Ni2CoTaSi5 [Imm2, no. 44] / PET-OMat-S (machine-learned potential) (remark: without LO-TO splitting) / highest optical phonon frequency at Γ 383 cm-1
Sn4CdPbS6 [P2/m, no. 10] / MACE-MPA-0 (machine-learned potential) (remark: without LO-TO splitting) / highest optical phonon frequency at Γ 240 cm-1
Bi4Sc5Te [I4/mmm, no. 139] / SevenNet-0 (machine-learned potential) (remark: without LO-TO splitting) / highest optical phonon frequency at Γ 179 cm-1
Al2Rh4FeMg [P4/mmm, no. 123] / MACE-MPA-0 (machine-learned potential) (remark: without LO-TO splitting) / highest optical phonon frequency at Γ 338 cm-1
H5PCl2 [Imm2, no. 44] / SevenNet-l3i5+D3(BJ) (machine-learned potential) (remark: without LO-TO splitting) / highest optical phonon frequency at Γ 2544 cm-1
AlCo2Fe2 [R-3m, no. 166] / DFT-r2SCAN (remark: without LO-TO splitting) / highest optical phonon frequency at Γ 358 cm-1
Ag2BaGeS3Se [P2_1, no. 4] / PET-OMat-S (machine-learned potential) (remark: without LO-TO splitting) / highest optical phonon frequency at Γ 364 cm-1
SnNiIn2 [P3m1] / PET-OMat-S (machine-learned potential) (remark: without LO-TO splitting) / highest optical phonon frequency at Γ 195 cm-1